At the r²SCAN level, carborundum (P63mc) (6H, (0001)[1-100] shear, all other stress components relaxed) shows a strain perpendicular to the slip plane at a shear strain of 21% of 0.6 %, a strain perpendicular to the slip plane at a shear strain of 24.5% of 0.7 %, a strain perpendicular to the slip plane at a shear strain of 26.2% of 0.7 % and a strain perpendicular to the slip plane at a shear strain of 26.7% of 0.7 %.
At the r²SCAN level, ruthenium metal (Fm-3m) (relaxed shear on the (111) plane in the [11-2] direction at a fixed hydrostatic pressure of −2 GPa, stress and strain measured from equilibrium at that pressure) (remark: past the first instability in r2SCAN) shows a strain perpendicular to the slip plane at a shear strain of 10.5% of 0.5 %, a strain perpendicular to the slip plane at a shear strain of 14% of 0.8 %, a strain perpendicular to the slip plane at a shear strain of 17.5% of 1.3 %, a strain perpendicular to the slip plane at a shear strain of 21% of 1.7 % and a strain perpendicular to the slip plane at a shear strain of 24.5% of 2.3 %.
According to r²SCAN, an ordered alloy with Al substituting for 1 of 8 Ga atoms in gallium(III) arsenide (F-43m) (charge-neutral Ga7AlAs8 cell with F-43m symmetry, sheared on the (111) plane in the [11-2] direction, remaining stresses relaxed to zero) has a strain perpendicular to the slip plane at a shear strain of 1.4% of 0.0 %, a strain perpendicular to the slip plane at a shear strain of 3.5% of 0.0 %, a strain perpendicular to the slip plane at a shear strain of 7% of 0.1 %, a strain perpendicular to the slip plane at a shear strain of 10.5% of 0.1 %, a strain perpendicular to the slip plane at a shear strain of 14% of 0.2 % and a strain perpendicular to the slip plane at a shear strain of 17.5% of 0.2 %.
According to r²SCAN, stannic oxide (P42/mnm) (rutile-type, (010)[001] shear, all other stress components relaxed) has a strain perpendicular to the slip plane at a shear strain of 42% of 3.0 %, a strain perpendicular to the slip plane at a shear strain of 43.8% of 3.3 %, a strain perpendicular to the slip plane at a shear strain of 45.5% of 3.7 %, a strain perpendicular to the slip plane at a shear strain of 47.2% of 4.2 % and a strain perpendicular to the slip plane at a shear strain of 49% of 4.9 %.
According to r²SCAN, an ordered alloy with Cd substituting for 1 of 8 In atoms in indium(III) phosphide (F-43m) (charge-neutral In7CdP8 cell with F-43m symmetry, sheared on the (111) plane in the [11-2] direction, remaining stresses relaxed to zero) has a strain perpendicular to the slip plane at a shear strain of 21% of -0.8 %, a strain perpendicular to the slip plane at a shear strain of 24.5% of -1.1 %, a strain perpendicular to the slip plane at a shear strain of 28% of -1.4 %, a strain perpendicular to the slip plane at a shear strain of 31.5% of -1.7 %, a strain perpendicular to the slip plane at a shear strain of 35% of -2.1 % and a strain perpendicular to the slip plane at a shear strain of 38.5% of -2.5 %.
At the r²SCAN level, aluminium arsenide (F-43m) (shear plane (111), shear direction [11-2], constant isotropic confining pressure 8 GPa, all other stresses relaxed, stress and strain zeroed after pressurization) shows a strain perpendicular to the slip plane at a shear strain of 1.4% of 0.0 %, a strain perpendicular to the slip plane at a shear strain of 3.5% of 0.0 %, a strain perpendicular to the slip plane at a shear strain of 7% of 0.0 %, a strain perpendicular to the slip plane at a shear strain of 10.5% of 0.0 %, a strain perpendicular to the slip plane at a shear strain of 14% of -0.1 % and a strain perpendicular to the slip plane at a shear strain of 17.5% of -0.3 %.
At the r²SCAN level, germanium monotelluride (R3m) (polar rhombohedral structure, in biaxial tension in (11-20), equal strains in the plane, free along its normal) shows an εzz at εxx = εyy = 0.8% of -0.3 %, an εzz at εxx = εyy = 2% of -0.8 %, an εzz at εxx = εyy = 4% of -1.6 % and an εzz at εxx = εyy = 6% of -2.5 %.
According to r²SCAN, CuAl2 (I4/mcm) (C16 structure, in shear on (110) along [1-11], other stresses relaxed) has a strain perpendicular to the slip plane at a shear strain of 18.4% of 0.7 %, a strain perpendicular to the slip plane at a shear strain of 19.2% of 1.2 %, a strain perpendicular to the slip plane at a shear strain of 21% of 1.7 %, a strain perpendicular to the slip plane at a shear strain of 22.8% of 1.6 % and a strain perpendicular to the slip plane at a shear strain of 24.5% of 1.5 %.
At the r²SCAN level, beryllium (P63/mmc) (fully relaxed (0001)[2-1-10] shear deformation) shows a strain perpendicular to the slip plane at a shear strain of 1.4% of 0.0 %, a strain perpendicular to the slip plane at a shear strain of 3.5% of 0.1 %, a strain perpendicular to the slip plane at a shear strain of 7% of 0.4 %, a strain perpendicular to the slip plane at a shear strain of 10.5% of 0.9 %, a strain perpendicular to the slip plane at a shear strain of 14% of 1.5 % and a strain perpendicular to the slip plane at a shear strain of 15.8% of 1.8 %.
According to r²SCAN, platinum cobaltate (R-3m) (delafossite structure, in shear on (0001) along [01-10], other stresses relaxed) has a strain perpendicular to the slip plane at a shear strain of 21% of -1.0 %, a strain perpendicular to the slip plane at a shear strain of 24.5% of -1.2 %, a strain perpendicular to the slip plane at a shear strain of 28% of -1.2 %, a strain perpendicular to the slip plane at a shear strain of 31.5% of -1.1 %, a strain perpendicular to the slip plane at a shear strain of 35% of -0.7 % and a strain perpendicular to the slip plane at a shear strain of 36.8% of -0.2 %.
According to r²SCAN, NbN (Fm-3m) (under a constant hydrostatic tension of 2 GPa, in shear on (110) along [1-10], other stresses relaxed, stress and strain counted from the hydrostatic state) (remark: in r2SCAN the structure is unstable, or nearly so, even before it's strained) has a strain perpendicular to the slip plane at a shear strain of 21% of 9.7 %.
At the r²SCAN level, rhodium aluminide (Pm-3m) (fully relaxed (110)[1-11] shear deformation) shows a strain perpendicular to the slip plane at a shear strain of 1.4% of 0.0 %, a strain perpendicular to the slip plane at a shear strain of 3.5% of 0.2 %, a strain perpendicular to the slip plane at a shear strain of 7% of 0.8 %, a strain perpendicular to the slip plane at a shear strain of 10.5% of 1.4 %, a strain perpendicular to the slip plane at a shear strain of 14% of 2.0 % and a strain perpendicular to the slip plane at a shear strain of 17.5% of 2.7 %.
At the r²SCAN level, niobium disilicide (P6222) (C40-type structure, fully relaxed shear deformation in the (0001)[-12-10] system) shows a strain perpendicular to the slip plane at a shear strain of 1.4% of 0.0 %, a strain perpendicular to the slip plane at a shear strain of 3.5% of 0.1 %, a strain perpendicular to the slip plane at a shear strain of 7% of 0.2 %, a strain perpendicular to the slip plane at a shear strain of 10.5% of 0.5 %, a strain perpendicular to the slip plane at a shear strain of 14% of 1.0 % and a strain perpendicular to the slip plane at a shear strain of 17.5% of 1.6 %.